Zr3GaN2 [P63/mmc], Zn substituting for Ga, 1 in 6 by DFT-PBEsol → substitution energy 1.0 eV
La2GaAl7 [P-4m2], neutral Al vacancy (site 2 of 5), 30-atom cell by DFT-r2SCAN → average outward relaxation of the first-neighbor shell around the defect -0.328 Å, maximum atomic displacement in the host lattice 0.333 Å
B2 CoSi, tin-on-cobalt substitution, 1-in-16 replacement by DFT-PBEsol (remark: doubtful: the cells may differ in a second way, such as a distortion that only some of them made, so their differences needn't come from the stated change) → substitution energy 1.4 eV
Hf5Fe4Pd [P4/mmm], (110) surface, 8.7 Å film by HSE12s → work function Φ 4.3 eV